Simulation summary

TASK run on nitrogen on the oxygen site near the interface of a-SiO₂ on a-InGaZnO₄, distance to interface 1 = 1.3 Å, in a-InGaZnO₄, nearest neighbors 1 × Ga, 2 × In (remark: one site in one model; a metastable level in HSE06; the glass itself may hold the carrier; includes a wider rearrangement of the stack; an unsure charge correction; the same calculation in HSE06 missed its lab check) finished: thermodynamic transition level ε(+4/0) relative to the valence band maximum of amorphous InGaZnO₄ = 0.93 eV
HSE06 hybrid DFT run on F_i point defect near the interface of a-Al₂O₃ on a-InGaZnO₄, distance to interface 1 = 0.2 Å, in a-Al₂O₃, CN(Al) = 2 at q = +1, CN(Al) = 3 at q = -1 (remark: one site in one model; a metastable level; includes a wider rearrangement of the stack; involves a charge at which the stack's own anions bond to each other; the defect moves or rebonds away from this site; this method missed its lab check) finished: thermodynamic transition level ε(+1/0) relative to the valence band maximum of amorphous InGaZnO₄ = 1.55 eV, energy from the +1/0 transition level up to the amorphous InGaZnO₄ CBM = 1.07 eV, thermodynamic transition level ε(+1/0) relative to the valence band maximum of amorphous Al₂O₃ = 1.17 eV, energy from the +1/0 transition level up to the amorphous Al₂O₃ CBM = 4.27 eV